MACE-MPA-0 (machine-learned potential) gives a neutral oxygen-site vacancy (site 8 of 8) in monoclinic BiTeO4 (#9) (24-atom host supercell, chemical potentials taken from the elemental phases) a formation energy of 1.63 eV.
PBEsol gives a neutral gallium-on-yttrium antisite defect (next to 1 Ga, 12 Ni and 3 Y) in monoclinic Y3Ni8Ga intermetallic (#8) (36-atom host supercell, chemical potentials taken from the elemental phases) (remark: doubtful: it relaxed to a cell whose proportions differ from the given one's by over 8%) a formation energy of 0.71 eV.
PBEsol gives a neutral oxygen-site vacancy (site 2 of 2) in tetragonal SrCaCr2O8 (strontium calcium chromium oxide) (#119) (36-atom host supercell, chemical potentials taken from the elemental phases) a formation energy of 4.21 eV.
PET-OMAD-S (machine-learned potential) predicts that a neutral Hg interstitial in CdHg3Zn2Te6 (Pm) (24-atom cell, from the pure elements) has a formation energy of 1.36 eV.
PBEsol predicts that a neutral potassium-site vacancy (6-fold site) in triclinic K3TcC4N4O2 (#2) (28-atom host supercell, chemical potentials taken from the elemental phases) (remark: doubtful) has a formation energy of 5.10 eV.
SevenNet-0 (machine-learned potential) gives a neutral silver-site vacancy in trigonal RbAg3Te2 (rubidium silver telluride) (#164) (36-atom host supercell, chemical potentials taken from the elemental phases) a formation energy of 0.68 eV.
optB88-vdW predicts that a neutral platinum-site vacancy (next to 7 Al and 1 Ni) in orthorhombic Pt3NiCuAl7 intermetallic (#38) (24-atom host supercell, chemical potentials taken from the elemental phases) (remark: doubtful: it includes the strain energy of another functional's geometry) has a formation energy of 3.33 eV.
HSE06 predicts that a neutral magnesium-site vacancy in tetragonal BaMg2AgIn intermetallic (#107) (45-atom host supercell, chemical potentials taken from the elemental phases) (remark: doubtful: it includes the strain energy of another functional's geometry) has a formation energy of 0.97 eV.